Computed values

amorphous InGaZnO4 (cooled at 270 K/ps), Ga atom (bonded to 5 O; to 4 O without the defect; 2.51 Å from the defect) at interstitial H (charge -1; as a hydroxyl; nearest metals Zn at 2.1 Å, Ga at 2.3 Å, Ga at 2.5 Å, In at 2.9 Å and In at 3.2 Å) by HSE06 on r2SCAN geometries (remark: such values missed their lab check; a learned potential made the glass; metals trap two of the electrons, and in HSE06 such forms are almost never as stable as charge +1; includes a lasting rearrangement of the glass) → C_Q(⁷¹Ga) -17.4 MHz